With r²SCAN, we obtain for interstitial Al in wurtzite AlN (P63mc) (charge +3, Cs symmetry) a minimum Al-N bond distance at the defect site of 1.824 Å and a net spin magnetic moment of 0 Bohr magnetons.